Simulation summary

Calculations on InGa4AlSb6 (space group #156) (ε_[11-20] = -1.5%, uniaxial) with DFT (PBEsol) yield a mean atomic volume of 29.5 A^3/atom. Calculations on LiCa2NS (space group P4/mmm) with DFT (PBEsol) yield a mean atomic volume of 17.2 A^3/atom. Calculations on CsRbThPbS4 (space group #10) with MACE-MPA-0 (machine-learned potential) (remark: without LO-TO splitting) yield a highest Γ-point phonon frequency of 269 cm⁻¹. With PET-MAD-S 1.6 (machine-learned potential), we obtain for Ba2SnF8 (space group #12) a bulk modulus B0 of 49 GPa.